First-principles data

At the r²SCAN+rVV10 level, the reaction Hf(NMe2)4 → HfC8H24N4(H)* (in which the surface's O-H bond parts, with what it took from the surface in brackets; Hf(NMe2)4 = tetrakis(dimethylamido)hafnium) at a full inhibitor layer of isopropanol (bound by iPrOH + OH* → C3H7O* + H2O; 5.0 per nm²), less one molecule per cell, on a-HfO2 with a surface OH coverage of 6.7 per nm² (1.19 nm² cell) (remark: not checked against measurements; one patch of a glass that a learned potential made) shows a transition-state energy referenced to the reactants at infinite separation of 0.25 eV, a ΔE‡ (from the adsorbed state) of 0.97 eV and a ΔE_rxn (separated reactants → adsorbed products) of 0.14 eV.

At the r²SCAN+rVV10 level, the reaction C4H7O2* + H2O → nPrCOOH + OH* at a full inhibitor layer of butanoic acid (bound by nPrCOOH → C4H7O2* + ½ H2; 6.3 per nm²) on bare ruthenium(0001) (1.57 nm² cell) (remark: this method missed its lab check on layers' densities and losses; the saddle may be that of another motion) shows a transition-state energy referenced to the reactants at infinite separation of 0.18 eV.

According to optB88-vdW//r²SCAN+rVV10, the reaction MoO2(acac)2 → C10H13MoO6* + H* (by C-H scission, on the surface's metal atoms; MoO2(acac)2 = bis(acetylacetonato)dioxomolybdenum) on clean TiN(100) (1.78 nm² cell) (remark: r2SCAN+rVV10 missed its lab check on barriers; crowded by its periodic images) has a transition-state energy referenced to the reactants at infinite separation of -3.83 eV.

According to rev-vdW-DF2//r²SCAN+rVV10, the reaction [C4H9S]* + Co(CO)3(NO) → [C4H9S]Co(CO)2(NO)* + CO at a full inhibitor layer of butanethiol (bound by BuSH → C4H9S* + ½ H2; 6.1 per nm²), less one molecule per cell, on bare copper(111) (1.48 nm² cell) (remark: not checked against measurements; the top may be a constrained point on the way into the layer) has a transition-state energy referenced to the reactants at infinite separation of 1.06 eV and a ΔE‡ (from the adsorbed state) of 1.47 eV.

According to optB88-vdW//r²SCAN+rVV10, the reaction [C6H6N]* + HfCl4 → Cl* + [C6H6N]HfCl3* at a full inhibitor layer of aniline (bound by aniline → C6H6N* + ½ H2; 2.7 per nm²) on bare W(110) (1.48 nm² cell) (remark: not checked against measurements; from a constrained structure, not a true saddle) has a transition-state energy referenced to the reactants at infinite separation of -0.62 eV.